First-principles data

Within r2SCAN+rVV10, the band of the symmetric Mo-O stretch of O bonded to Mo (one mode per cell) at the reacting site after the step O-H* + MoO2Cl2 → O-MoO2Cl* + HCl on Ge(100)-(2×1), with one OH and one H on each dimer, and every OH on the same side of the row (1.3 nm² cell) (remark: not checked against measurements; this method's intensities are noisy on Si and Ge, and weak ones by twofold or more; the product may have lower forms) is found to have an IIR per cell (E ⊥ surface) of 0.1 km/mol. The band of the Ge-Si stretch of SiH3 bonded to Ge (mixed with the motion of the slab's own bonds; one mode per cell) at the reacting site after the step Si2H6(g) → SiH3* + SiH3* (at the two atoms of one dimer (bare Si and bare Ge)) on Si (001) (2×1 phase, H-capped elsewhere) (supercell cross-section 2.4 nm²) was studied in rev-vdW-DF2 (remark: not checked against measurements; the product may have lower forms), where its IIR per cell (E ⊥ surface) equals 0.0 km/mol.